According to GGA-PBEsol, BaMgSn₂O₆ in P4/mmm has a cell volume per atom of 13.3 Å³/atom.
At the GFN1-xTB (tight binding) level, Ti2CN in Pmmn (-0.8% uniaxial strain along [010]) shows an E_strained − E_unstrained of 0.540 meV per atom and a uniaxial stress σ (positive in tension) of -2.635 GPa.
According to AM05, Ti3Cu2Al in Pmmn (remark: doubtful: it includes the strain energy of another functional's geometry) has a formation energy of -0.20 eV atom⁻¹.
According to GGA-PBE, SnGeS2 in P4mm (remark: doubtful: the gap is so narrow that the bands may be inverted) has an effective mass of electrons of 0.30 m_e.
At the PBEsol+SOC level, SrBaZr₂O₆ in P4/mmm (remark: doubtful: it includes the strain energy of another functional's geometry) shows an E − E(Amm2 ordering) of 1.776 meV per atom.
According to r²SCAN, V₂HfTa₂C₅ in Immm (+1.6% biaxial strain in the (010) plane) has a theoretical band gap of 0.00 eV.
According to GLLB-SC, Cu₃VSe₂S₂ in Cmm2 has a theoretical minimum direct band gap of 1.868 eV.
At the WC level, NaMgAs in P4/nmm (-1.5% biaxial strain in the (001) plane) shows a theoretical band gap of 1.00 eV.